## triclinic C32H30N6O6V2 (P-1)
hybrid DFT (HSE06) results
theoretical E_g: 2.88 eV

## monoclinic K2CuH2F8 (P21/c)
hybrid DFT (HSE06) results
theoretical E_g: 2.59 eV